Computed values

## SnRbCsSe3 [C2/m]
HSE06 results
calculated Eg^dir: 2.71 eV
calculated band gap with SOC: 2.63 eV
calculated spin-orbit-corrected direct band-gap energy: 2.65 eV

## Ra2NpCmO6 [C2/m]
HSE06 results
calculated E_gap: 3.05 eV

## AlRbF4 [Pmmn]
r²SCAN shifted to the HSE06 gap results
direct optical absorption onset E_onset at 1 μm⁻¹: 9.96 eV
calculated offset of the absorption onset above the band gap: 0.38 eV
direct optical absorption onset E_onset at 10 μm⁻¹: 10.79 eV
linear absorption coefficient (direct transitions, 589 nm): 0.00 per μm
ideal solar conversion efficiency of a 0.5 micron thick PV cell without phonon-assisted absorption: 0.0 %

## Ag8BaS5 [P2_1/m]
r2SCAN results
electron effective mass at 19° from the normal to the ab plane: 0.33 m_0
effective mass mn* for electrons 19° away from the a axis: 0.36 m_0
me*[010]: 0.37 m_0

## TaZn5 [Cmmm]
r2SCAN results
lightness in the CIE L*a*b* color space: 76
redness (a*): 1
CIELAB b*: 2
metric chroma C*ab: 2

## Ca3In2N4 [C2/c]
r2SCAN results
energy above hull (E_hull): 91 meV per atom
cohesive energy: 3.98 eV/atom
calculated density: 4.78 g/cc

## CaCuZn [Pnma]
r2SCAN results
C_abs/V of a small sphere in water (400–700 nm): 25 μm²/μm³
C_abs/V of a small sphere in water (700–1350 nm): 4.8 μm²/μm³

## Pd4MgLa2P3 [P-4m2]
r2SCAN results
remark: metallic, and in good metals electrons carry most of the heat
ratio of bulk modulus to shear modulus: 2.99
longitudinal sound velocity: 4.72 km s⁻¹
transverse speed of sound: 2.27 km s⁻¹
Debye-averaged speed of sound: 2.55 km s⁻¹
Debye temperature θD: 287 K
κph,min: 0.74 W/mK

## Ba3AcMn2O8 [Amm2]
r²SCAN+U results
Ba 5d projected DOS at the Fermi level (states/eV per Ba atom): 0.002
Mn 3d projected DOS at the Fermi level (states/eV per Mn atom): 0.13
Ac 6d projected DOS at the Fermi level (states/eV per Ac atom): 0.003
Ac 5f projected DOS at the Fermi level (states/eV per Ac atom): 0.001
O 2p projected DOS at the Fermi level (states/eV per O atom): 0.030

## Ca2Ir2InAl3 [Cm]
r2SCAN results
per-atom electron population of the occupied Ir(5d) states: 8.4
DOS-weighted average of E − EF over occupied Ir 5d states: -2.67 eV
per-atom electron population of the occupied In(5s) states: 1.2
DOS-weighted average of E − EF over occupied In 5s states: -5.76 eV
per-atom electron population of the occupied In(5p) states: 2.4
DOS-weighted average of E − EF over occupied In 5p states: -2.79 eV

## SnTi6Sb [Pm-3]
r2SCAN results
absorptive part of the interband relative permittivity at 3 eV: 13
absorptive part of the interband relative permittivity at 5 eV: 7.0

## SrPtGa2 [Cmcm]
r2SCAN results
per-atom electron population of the occupied Pt(5d) states: 9.1
DOS-weighted average of E − EF over occupied Pt 5d states: -3.51 eV
per-atom electron population of the occupied Ga(4s) states: 1.3
DOS-weighted average of E − EF over occupied Ga 4s states: -6.42 eV
per-atom electron population of the occupied Ga(4p) states: 2.3
DOS-weighted average of E − EF over occupied Ga 4p states: -2.71 eV